Task: estimate the DFT (r2SCAN) result for a Ga atom (bonded to 4 O; 3.60 Å from the defect) at an O vacancy (charge +2; the missing O was bonded to 2 In and 2 Zn; nearest metals In at 2.0 Å, Zn at 2.5 Å, In at 2.6 Å, Zn at 3.1 Å and Zn at 3.3 Å) in underdense amorphous InGaZnO₄ of density 5.53 g/cm³ (remark: not checked against measurements; a learned potential made the glass; includes a lasting rearrangement of the glass; without the cell's charged background, about 0.2 eV higher per unit of positive charge; with the core hole its sign may differ).
Answer: Ga 1s XPS binding energy shift (initial-state approximation) referenced to the mean of all Ga sites in the defect-free film 0.14 eV and initial-state Ga 1s core-level binding energy shift relative to the same atom in the defect-free structure 0.34 eV